PBEsol ΔSCF on r²SCAN+rVV10 geometries run on α-cristobalite SiO2(101) with 4.9 single silanols per nm², Si atom (in C4H11O3Si; bonded to 3 O, and to O of the surface) of the adsorbed product of the step O-Si(OEt)3* + H2O → O-Si(OH)(OEt)2* + EtOH (earlier: Si(OEt)4 binds at O-H and loses OEt as EtOH), coverage 0.61 per nm² (remark: not checked against measurements; the product may have lower forms) finished: core-level Si 2p3/2 binding-energy shift (relative to Si bonded to 4 O in gaseous Si(OEt)4) = 0.88 eV
B3LYP-D4/C-PCM with 12 explicit outer waters run on aqueous [Cu(C7H4O3)(H2O)4], octahedral, doublet, ligand bound by 1 carboxyl O and 1 phenolic O; ligand, in any protonation state: salicylate finished: mean copper–carboxyl oxygen bond length = 1.936 Å, mean bond length from Cu to the ligand's phenolic O = 1.955 Å, average copper–water bond length = 2.273 Å, n_HB donated to outer-shell waters = 8, number of hydrogen bonds accepted from outer-sphere water molecules = 7
DFT (r2SCAN) run on molybdenum silicide Mo₃Si in Pm-3n, O hopping between interstitial positions, at the highest-energy saddle point for 3D diffusion, O coordinated by 4 Mo and 1 Si finished: d_min(O-Mo) = 1.93 Å, d_min(O-Si) = 2.12 Å, distance from O to the nearest ideal Mo lattice site = 1.58 Å, site-to-site distance d for the O jump = 1.43 Å
RPBE//rev-vdW-DF2 run on the reaction Ru(EtCp)(dmpd)* → Ru(CH3C(CH)CHC(CH2)CH3)(EtCp)* + H* on Ru(10-15), dmpd: 2,4-dimethylpentadienyl (remark: this method puts whole depositions too far uphill) finished: reaction energy E_rxn, non-interacting separate adsorbates = -1.04 eV
r²SCAN+rVV10 run on P21/c monoclinic phase of HfO₂ with C dopants occupying 6.25% of cation sites, zero external stress, random alloy modelled by one Hf₃₀C₂O₆₄ SQS finished: calculated density = 9.669 g/cc, effective infrared-active mode frequency = 358 cm-1
LAK on r²SCAN geometries run on amorphous In-Ga-Zn oxide (In:Ga:Zn = 4:1:1), O atom (bonded to 3 In and 1 Ga; 3.62 Å from the defect) at interstitial H (charge +1; as a hydroxyl; nearest metals In at 2.5 Å, In at 2.6 Å, In at 2.8 Å, Ga at 3.1 Å and In at 3.1 Å) (remark: such values missed their lab check; a learned potential made the glass) finished: C_Q(¹⁷O) = 2.44 MHz
DFT (r2SCAN) run on InN in P63mc, S on N's site at the I2 stacking fault on (0001), charge +1 (remark: not checked against measurements) finished: dopant segregation energy at the site closest to the fault plane, taken from the side of the polar fault with the lower dopant energy, negative values meaning segregation is favored = -0.014 eV, dopant segregation energy at the most favorable site near the fault, taken from the side of the polar fault with the lower dopant energy, negative values meaning segregation is favored = -0.033 eV
optB88-vdW on rev-vdW-DF2 geometries run on clean (101) facet of anatase-phase TiO₂, ordered monolayer of the alcohol C18H38O (R-OH → RO* + H*, R = octadecyl, H* on a surface anion), 2.58 molecules per square nanometre, with 1 in the computational cell (remark: this kind of calculation missed its lab check; such changes were mostly too negative; protons moved, so the layer isn't quite the equation's product) finished: WF shift vs. uncoated substrate (flat-band vacuum-level step) = -1.32 eV
rev-vdW-DF2 run on HfBr₄/Co(0001), clean surface, molecularly adsorbed at 1.19 per nm² finished: shortest interfacial Hf-Co bond, adsorbate Hf to substrate Co = 2.28 Å
ωB97M-V//ωB97X-D3(BJ) run on gaseous CClBrI⁻, anion of: bromochloroiodomethyl radical finished: spin multiplicity of the ground state = 1
hybrid DFT (HSE06) run on interstitial H near the Al₂O₃/GaN(0001) interface, 3.7 Å from interface 1 into the amorphous Al₂O₃ layer, Ga-polar GaN(0001) in contact with a-Al₂O₃, +1 charge state bonded to 1 O, -1 charge state bonded to 2 Al (remark: one site in one model; shallow levels aren't counted; its depth differs with its charge) finished: equilibrium trap charge state with the Fermi level at E_v of GaN = 1 e, charge state with the lowest formation energy for E_F at the CBM of GaN = -1 e
HSE06-D3(BJ)//r²SCAN+rVV10 run on amorphous HfO₂ surface bearing 6.7 OH groups per nm², (1-ethyl-1,4-cyclohexadiene)(ethylbenzene)ruthenium adsorbed, 1.19 nm² surface unit cell (remark: not checked against measurements; crowded by its periodic images; one patch of a glass that a learned potential made) finished: molecular adsorption energy (negative if bound) = -1.64 eV